DFT results

compound & case & functional & remark & result \\
\hline
polar orthorhombic (Pca21) HfO2 with Al on 3.12% of the cation sites and P on 3.12% of the cation sites & stress-free, one quasi-random Hf30AlPO64 cell & DFT-PBEsol & not checked against measurements; a more distorted form of the stress-free polar phase is lower & calculated bandgap energy (counting any defect levels) 4.20 eV \\
polar Pca2₁ HfO$_{2}$ with cation-site fractions of 6.25% Ba and 12.5% Nb & unstressed, one Hf$_{26}$Nb$_{4}$Ba$_{2}$O$_{64}$ SQS, uniform polarization inversion, SA-type oxygen displacement across the cation planes, Pbcm structure on the path & HSE06 on r2SCAN+rVV10 geometries & - & calculated bandgap energy (at the transition state) 4.23 eV \\
tetragonal (P42/nmc) ZrO2 with Al on 12.5% of the cation sites and compensating vacancies on 3.12% of the O sites & clamped to the polar phase's (111) plane at 0% biaxial strain, in its own lowest orientation, one quasi-random Zr28Al4O62 cell & DFT-PBEsol & not checked against measurements; the tetragonal cell is distorted, and is tetragonal only on average & calculated bandgap energy (counting any defect levels) 3.80 eV \\
perovskite SrZrO$_{3}$ with 1 Sr replaced by Na and 1 O by F in a supercell of 8 formula units & most stable configuration found, stress-free, Pm symmetry & HSE06 on r2SCAN+rVV10 geometries & not checked against measurements & calculated bandgap energy 5.37 eV \\
Cd-substituted wurtzite ZnS (50% cation-site substitution) & stress-free, Zn$_{24}$Cd$_{24}$S$_{48}$ SQS supercell, one configuration & DFT-HSE06 & this method missed its lab check & calculated bandgap energy (counting any defect levels) 2.62 eV \\
vacancy-compensated Pr-doped Pca2₁ ZrO$_{2}$, Pr on 12.5% of cation sites and vacancies on 3.12% of O sites & stress-free, Zr$_{28}$Pr$_{4}$O$_{62}$ SQS supercell, one configuration & HSE06 on r2SCAN+rVV10 geometries & not checked against measurements; the polar phase is strongly distorted; 4f levels left out & calculated bandgap energy (counting any defect levels) 5.19 eV \\
polar orthorhombic (Pca21) Hf0.5Zr0.5O2 with Mg on 6.25% of the cation sites and Ta on 12.5% of the cation sites & stress-free, one quasi-random Hf13Zr13Ta4Mg2O64 cell & DFT (LDA) & not checked against measurements & calculated bandgap energy (counting any defect levels) 3.44 eV \\
polar orthorhombic (Pca21) Hf0.5Zr0.5O2 with Sr on 6.25% of the cation sites and W on 6.25% of the cation sites & stress-free, one quasi-random Hf14Zr14Sr2W2O64 cell & r2SCAN+rVV10 & not checked against measurements & calculated bandgap energy (counting any defect levels) 2.95 eV \\
TiO$_{2}$:Sr (α-PbO$_{2}$ structure, 1 Sr_Ti and 1 V_O in the 12-f.u. cell) & most stable configuration found, fully relaxed cell, P1 symmetry & HSE06 on r2SCAN+rVV10 geometries & not checked against measurements; the α-PbO2-type cell is partly reconstructed; the α-PbO2-type cell's phonons weren't tested & calculated bandgap energy 4.16 eV \\
rock-salt MgO with 2 Zr and 4 Li on Mg sites in a 16-formula-unit supercell & minimum-energy configuration among those examined, no residual stress, sp. gr. C2/m & HSE06 on r2SCAN+rVV10 geometries & not checked against measurements & calculated bandgap energy 6.18 eV \\
wurtzite GaN with 16.7% Ca and 16.7% Hf on the cation sublattice & (0001) layer under equibiaxial strain of 0%, one Ga$_{32}$Ca$_{8}$Hf$_{8}$N$_{48}$ special quasi-random cell, domain-wall-free polarity inversion through the h-BN-like layered structure & HSE06 on r2SCAN+rVV10 geometries & - & calculated bandgap energy (at the transition state) 2.62 eV \\
wurtzite Al$_{0.67}$Sc$_{0.33}$N alloyed with Si at 8.33% of the metal sites and C at 8.33% of the non-metal sites & zero external stress, single Al$_{28}$Sc$_{16}$Si$_{4}$C$_{4}$N$_{44}$ SQS cell, lowest-lying free (unconstrained) switching path found, 48-f.u. cell & HSE06 on r2SCAN+rVV10 geometries & - & calculated bandgap energy (at the transition state) 3.28 eV \\
monolayer MgCl$_{2}$ on monolayer HfS$_{2}$ in antiparallel AbC AcB stacking & stacking written from the bottom layer up, anion sites capitalized, lattice mismatch fully accommodated by strain & optB86b-vdW & not checked against measurements & calculated bandgap energy 1.20 eV \\
polar Pca2₁ ZrO$_{2}$ with cation-site Y and anion-site H fractions of 3.12% and 1.56% respectively & unstressed, one Zr$_{31}$YO$_{63}$H SQS, uniform polarization inversion, SA-type oxygen displacement across the cation planes, Pbcm structure on the path & HSE06 on r2SCAN+rVV10 geometries & - & calculated bandgap energy (at the transition state) 5.53 eV \\
Mg-doped rock-salt SrO (1 Mg replacing Sr in 16 formula units) & fully relaxed, space group R3m & r2SCAN+rVV10 & not checked against measurements & calculated bandgap energy 3.87 eV \\
vacancy-compensated Y-doped Pca2₁ Hf$_{0.75}$Zr$_{0.25}$O$_{2}$, Y on 12.5% of cation sites and vacancies on 3.12% of O sites & stress-free, Hf$_{21}$Zr$_{7}$Y$_{4}$O$_{62}$ SQS supercell, one configuration & DFT (LDA) & not checked against measurements & calculated bandgap energy (counting any defect levels) 3.81 eV \\
Ti-substituted Pca2₁ Hf$_{0.75}$Zr$_{0.25}$O$_{2}$, 6.25% of cation sites & stress-free, Hf$_{23}$Zr$_{7}$Ti$_{2}$O$_{64}$ SQS supercell, one configuration & DFT-PBEsol & not checked against measurements & calculated bandgap energy (counting any defect levels) 3.00 eV \\
antipolar Pbca-HfO$_{2}$ with 12.5% of the host cations replaced by scandium and 3.12% of the oxygen sites left vacant to compensate & in-plane cell vectors of the polar phase's (111) plane scaled by 0% biaxial strain, own orientation of lowest energy, one special quasi-random Hf$_{28}$Sc$_{4}$O$_{62}$ cell & HSE06 on r2SCAN+rVV10 geometries & not checked against measurements & calculated bandgap energy (counting any defect levels) 5.36 eV \\
dual cation-doped m-Hf$_{0.5}$Zr$_{0.5}$O$_{2}$ (P21/c) with Al on 6.25% and Ti on 3.12% of cation sites and charge-compensating vacancies on 1.56% of O sites & stress-free, Zr$_{15}$Hf$_{14}$Al$_{2}$TiO$_{63}$ SQS supercell, one configuration & HSE06 on r2SCAN+rVV10 geometries & not checked against measurements & calculated bandgap energy (counting any defect levels) 4.95 eV \\
GaS/PtSSe van der Waals heterostructure with GaS below and PtSSe above, AbbA BcA stacked, PtSSe sequence Se-Pt-S from the bottom & stacking written from the bottom layer up, anion sites capitalized, lattice mismatch fully accommodated by strain & HSE06 on r2SCAN+rVV10 geometries & not checked against measurements & calculated bandgap energy 2.29 eV \\
antipolar orthorhombic (Pbca) ZrO$_{2}$ co-doped with 6.25 cat.% Zn and 6.25 cat.% W & stress-free, Zr$_{28}$Zn$_{2}$W$_{2}$O$_{64}$ SQS supercell, one configuration & DFT-PBEsol & not checked against measurements & calculated bandgap energy (counting any defect levels) 2.49 eV \\
monolayer WS2 on a polar monolayer of α-In2Se3 & √7×√7 on 2×2 cells, rotated by 19°, the polar layer strained to fit, the polar layer's dipole away from WS2, which lies on its sixfold side & HSE06 on r2SCAN+rVV10 geometries & not checked against measurements & calculated bandgap energy 0.54 eV \\
rock salt AlN with Mg on 4.17% of the cation sites and Ge on 4.17% of the cation sites & stress-free, one quasi-random Al44Mg2Ge2N48 cell & r2SCAN+rVV10 & the same calculation in HSE06 missed its lab check & calculated bandgap energy (counting any defect levels) 3.67 eV \\
polar orthorhombic (Pca21) ZrO2 with Sr on 6.25% of the cation sites and compensating vacancies on 3.12% of the O sites & clamped to the polar phase's (001) plane at +2% biaxial strain, in its own lowest orientation, one quasi-random Zr30Sr2O62 cell & DFT-r2SCAN & not checked against measurements & calculated bandgap energy (counting any defect levels) 3.99 eV \\